* monoclinic Cd6TeSSe4 (Cm): HSE06 (remark: doubtful: it includes the strain energy of another functional's geometry) mixing enthalpy with respect to Cmc21 Cd3SSe2 and Cmc21 Cd3TeSe2 2.678 meV atom⁻¹